DFT results

With PBEsol, we obtain for a two-dimensional crystal of Ge2HSi2 (H → Cl in the outermost H layer) an electron affinity of 5.3 eV.
With r2SCAN+rVV10, we obtain for ordered GeS0.5Te0.25Se0.25 [Pm] a volume of 24 Å³ per atom.
With mBJ, we obtain for Sc3B2Al3N8 [Pm] an electron effective mass of 0.49 electron masses.
Calculations on the (11-20) surface of SnGe2SeTe2 [P3m1] (4.2 Å film) with PBEsol yield an electron affinity of 4.0 eV.
Calculations on Ce2Cu3Zn [Cm] with MACE-MPA-0 (machine-learned potential) yield a shear modulus (Hill average) of 20.62 GPa, a Young's modulus (Hill average) of 56.07 GPa, a Poisson's ratio (Hill average) of 0.360, a longitudinal speed of sound in a polycrystal of 3.507 km/s, a transverse speed of sound in a polycrystal of 1.641 km/s and an elastic Debye temperature of 204.8 K.
With LDA, we obtain for Cs2SiCl3F3 [Fmm2] (remark: doubtful: the cell and its end members may not have kept one structure) an energy of mixing from Cs2SiF6 and Cs2SiCl6 in the Fm-3m structure of 27.92 meV/atom.
With SevenNet-l3i5 (machine-learned potential), we obtain for Ba2CaPbZr4O12 [I4/mmm] (remark: doubtful: the cell and its end members may not have kept one structure) an energy of mixing from BaPbZr2O6 and BaCaZr2O6 in the P4/mmm structure of 1.135 meV/atom.
With HSE06@PBE, we obtain for a neutral Se vacancy (2-fold site) in LiPSe2 [Cc] (under +2.4% of biaxial strain in the (100) plane (on the ordered crystal's own axes), 32-atom cell) a theoretical widest gap near the Fermi level of 1.653 eV and a theoretical gap between filled and empty levels of 1.653 eV.
With PBE+D3(BJ), we obtain for a two-dimensional crystal of niobium diselenide [P63/mmc] (3L) a cleavage energy of 0.6 J/m².
With PBE, we obtain for Mn substituting for Ni (next to 12 Ni) in Fe2Ni3 [R-3m] (16.7% Mn) a lattice constant a of 2.511 Å, a lattice constant c of 31.09 Å, a mean distance from the doped site to its 12 nearest neighbours of 2.510 Å and a change in volume per atom of 0.468 %.
When La (A3 (hexagonal), P63/mmc) is measured, the work function is 3.3 eV (thermionic emission). With r²SCAN, we obtain for the hcp lanthanum (10-10) surface (15.9 Å slab) (remark: doubtful: the k-mesh, or the interpolation on it, may be too coarse) a work function of 3.0 eV.
With PBE, we obtain for neutral arsenic on the gallium site (AsGa) in As2BGa [R3m] (vs. pure elements, 28 atoms/cell) a formation energy of 1.8 eV.
Calculations on a neutral hafnium vacancy (VHf) (site 1 of 2) in C5Hf2Si3 [P3m1] (vs. pure elements, 30 atoms/cell) with SevenNet-0 (machine-learned potential) yield a formation energy of 8.1 eV.
Calculations on the 3C-aluminum nitride (110) surface (6.2 Å slab) with LAK (remark: doubtful: it includes the strain energy of another functional's geometry) yield a surface energy of 2.5 J/m².
Calculations on the (11-20) surface of PdAu [P-6m2] (4.2 Å film) with PBE yield a theoretical band gap of 0.0 eV.
Calculations on a (11-20)-oriented film of zirconium (≈8-Å-thick layer) with LDA yield a density of states within about 0.2 eV of the Fermi level of 1.253 states/eV per atom.